DFT results

With r²SCAN, we obtain for Sr₂Pb₂HoCu₃O₈ (P2₁/c, No. 14) (remark: 4f levels left out; 4f moments left out) a bandgap pressure coefficient α_P of -2.0 meV/GPa, a calculated change in band gap per unit volumetric strain of 0.21 eV, a relative change in magnetic moment per unit volumetric strain, (dM/M)/(dV/V) of 0.28 and a bulk modulus (K) of 103 GPa. When SrTiO3 (Pm-3m) is measured, the bulk modulus is 172 GPa. Calculations on antiferrodistortive SrTiO₃ with r²SCAN yield a bandgap pressure coefficient α_P of 17.7 meV/GPa, a calculated change in band gap per unit volumetric strain of -3.29 eV, a calculated V(∂E_g^dir/∂V) of -3.29 eV and a bulk modulus (K) of 186 GPa. With r2SCAN+U, we obtain for AgCoF3 (P-1) a bandgap pressure coefficient α_P of 6.7 meV/GPa, a calculated change in band gap per unit volumetric strain of -0.52 eV, a calculated V(∂E_g^dir/∂V) of 0.92 eV, a relative change in magnetic moment per unit volumetric strain, (dM/M)/(dV/V) of 0.00 and a bulk modulus (K) of 77.7 GPa. Calculations on strontium silver fluoride (SrAgF₄) (I4₁/a, No. 88) with r²SCAN yield a bandgap pressure coefficient α_P of -5.1 meV/GPa, a calculated change in band gap per unit volumetric strain of 0.20 eV, a calculated V(∂E_g^dir/∂V) of -0.35 eV, a relative change in magnetic moment per unit volumetric strain, (dM/M)/(dV/V) of -0.08 and a bulk modulus (K) of 39.8 GPa. With r²SCAN, we obtain for γ-CaP₂O₆ a bandgap pressure coefficient α_P of 49.9 meV/GPa, a calculated change in band gap per unit volumetric strain of -3.15 eV, a calculated V(∂E_g^dir/∂V) of -3.43 eV and a bulk modulus (K) of 63.2 GPa. With r²SCAN, we obtain for Rb3MnH5 (I4/mcm) a bandgap pressure coefficient α_P of -132 meV/GPa, a calculated change in band gap per unit volumetric strain of 1.91 eV, a calculated V(∂E_g^dir/∂V) of 1.91 eV, a relative change in magnetic moment per unit volumetric strain, (dM/M)/(dV/V) of 0.06 and a bulk modulus (K) of 14.5 GPa. With r2SCAN+rVV10, we obtain for NH4Eu(SO4)2 (P21/c) a bandgap pressure coefficient α_P of 23.6 meV/GPa, a calculated change in band gap per unit volumetric strain of -1.07 eV, a calculated V(∂E_g^dir/∂V) of -1.10 eV, a relative change in magnetic moment per unit volumetric strain, (dM/M)/(dV/V) of 0.11 and a bulk modulus (K) of 45.6 GPa. Calculations on NaCu3F7 (C2/c) with r²SCAN yield a bandgap pressure coefficient α_P of -15.8 meV/GPa, a calculated change in band gap per unit volumetric strain of 1.04 eV, a calculated V(∂E_g^dir/∂V) of 1.01 eV, a relative change in magnetic moment per unit volumetric strain, (dM/M)/(dV/V) of 0.03 and a bulk modulus (K) of 66.1 GPa. Calculations on C₆H₄BrNO₂Pb (C2/c, No. 15) with r2SCAN+rVV10 yield a bandgap pressure coefficient α_P of -76.2 meV/GPa, a calculated change in band gap per unit volumetric strain of 1.11 eV, a calculated V(∂E_g^dir/∂V) of 0.92 eV and a bulk modulus (K) of 14.6 GPa. Calculations on K2Be3SiAs4 (C222) with r²SCAN yield a bandgap pressure coefficient α_P of 35.1 meV/GPa, a calculated change in band gap per unit volumetric strain of -1.37 eV, a calculated V(∂E_g^dir/∂V) of -1.37 eV and a bulk modulus (K) of 39.2 GPa. With r2SCAN+rVV10, we obtain for copper vanadium fluoride (CuV₂F₁₂) (P1̄, No. 2) a bandgap pressure coefficient α_P of -78.2 meV/GPa, a calculated change in band gap per unit volumetric strain of 1.91 eV, a calculated V(∂E_g^dir/∂V) of 1.83 eV, a relative change in magnetic moment per unit volumetric strain, (dM/M)/(dV/V) of -0.06 and a bulk modulus (K) of 24.4 GPa. With r2SCAN+rVV10, we obtain for La(H₂PO₂)₃·H₂O (P1̄, No. 2) a bandgap pressure coefficient α_P of 46.4 meV/GPa, a calculated change in band gap per unit volumetric strain of -1.13 eV, a calculated V(∂E_g^dir/∂V) of -1.24 eV and a bulk modulus (K) of 24.3 GPa. Calculations on europium vanadium oxide (Eu₃V₂O₈) (C2, No. 5) with r²SCAN yield a bandgap pressure coefficient α_P of -1.3 meV/GPa, a calculated change in band gap per unit volumetric strain of 0.13 eV, a calculated V(∂E_g^dir/∂V) of 0.07 eV, a relative change in magnetic moment per unit volumetric strain, (dM/M)/(dV/V) of 0.00 and a bulk modulus (K) of 96.5 GPa. With r2SCAN+rVV10, we obtain for calcium telluride (Ca₆Te₅) (C2/m, No. 12) a bandgap pressure coefficient α_P of -1.1 meV/GPa, a calculated change in band gap per unit volumetric strain of 0.04 eV, a calculated V(∂E_g^dir/∂V) of 0.07 eV and a bulk modulus (K) of 35.7 GPa. Calculations on rubidium erbium sulfide (RbErS₂) (R3̄m, No. 166) with r2SCAN+rVV10 (remark: 4f levels left out) yield a bandgap pressure coefficient α_P of -46.1 meV/GPa, a calculated change in band gap per unit volumetric strain of 2.34 eV and a bulk modulus (K) of 50.7 GPa. With r²SCAN, we obtain for Li₂Ca₂Si₅O₁₃ (P1̄, No. 2) a bandgap pressure coefficient α_P of 46.8 meV/GPa, a calculated change in band gap per unit volumetric strain of -3.75 eV, a calculated V(∂E_g^dir/∂V) of -3.89 eV and a bulk modulus (K) of 80.1 GPa.